Calculated properties

formula	system	theory	remark	⁹¹Zr nuclear quadrupole coupling constant (NQCC) [MHz]
monoclinic ZrO₂	Cl_O defect, charge 0, spin 1/2, on the O site with 3 Zr at a mean 2.09 Å, about C1 symmetry, nucleus: Zr with 7 O at 2.06 to 2.28 Å, 3.12 Å from the atom with the most spin	DD-PBE0 on HSE06 geometries	not checked against measurements	-8.50